DFT results

(10-10) rhombohedral Mg₂SeTe surface in R-3m, #166, 10.4 Å film
functional: MS0
ionisation energy: 4.41 eV

(100) orthorhombic AlPd₂ surface in Pnma, #62, 5.4 Å film
functional: WC
density of electronic states g(E) within roughly 0.2 eV on either side of the Fermi level: 0.481 states/eV per atom

rhombohedral BiTl₂NaI₆ in R3, #146, Te substitutional on I (site 1 of 2), 1 in 18
functional: r2SCAN+rVV10
total magnetic moment per cell: 1 μB
largest local magnetic moment (spin contribution): 0.442 μB

orthorhombic Y₂SrO₄ in Cmcm, #63, Na substitutional on Sr, 10% Na
functional: r2SCAN+D3(BJ)
total magnetic moment per cell: 1 μB
largest local magnetic moment (spin contribution): 0.056 μB

Zr4TaN4 in I4/m, (001) surface, 4.6 Å film
functional: HISS
density of electronic states g(E) within roughly 0.2 eV on either side of the Fermi level: 0.353 states/eV per atom

(010) rhombohedral HgCd₄S₃Se₂ surface in R3m, #160, 4.2 Å film
functional: PET-MAD-S 1.6 (machine-learned potential)
E_surf: 0.31 J/m²

(11-20) rhombohedral WRbCl₆ surface in R-3m, #166, 14.2 Å film
functional: DFT (PBEsol)
WF: 5.17 eV

EuAgP in P63/mmc, Sb substituting for P, 1 in 8
functional: HSE06 hybrid DFT
remark: doubtful: it includes the strain energy of another functional's geometry
ΔE_sub: 0.27 eV

Yb3Pt4 in R-3, neutral Pt vacancy (site 2 of 3), 28-atom cell
functional: HLE17
density of electronic states g(E) within roughly 0.4 eV on either side of the Fermi level: 0.382 states/eV per atom

triclinic Ru₃Ba₂O₁₀ in P-1, #2, neutral H at an interstitial site, 30-atom cell, from the pure elements
functional: r2SCAN meta-GGA
formation enthalpy: -2.00 eV

Sc5Au4In in P4/mmm, neutral Sc-on-In antisite, 40-atom cell
functional: DFT (PBEsol)
density of electronic states g(E) within roughly 0.4 eV on either side of the Fermi level: 0.941 states/eV per atom

La2NTe in Cccm, Br substituting for Te, 1 in 8
functional: DFT (PBEsol)
ΔE_sub: -0.19 eV

tetragonal In₂AgNaTe₄ in I-42m, #121
functional: r2SCAN meta-GGA
unit-cell edge length a: 6.429 Å
lattice constant c: 13.93 Å

Ti3AlC in R-3m, Cr substituting for Al, 1 in 7
functional: DFT (PBEsol)
ΔE_sub: 2.19 eV

hexagonal In₂PtY₆ in P-62m, #189, neutral Pt self-interstitial, 27-atom cell
functional: vdW-DF2
density of electronic states g(E) within roughly 0.4 eV on either side of the Fermi level: 1.234 states/eV per atom

monoclinic Al₃Ga₅As₂Sb₆ in Pm, #6
functional: r2SCAN meta-GGA
unit-cell edge length a: 7.367 Å
unit-cell parameter b: 4.257 Å
lattice constant c: 14.02 Å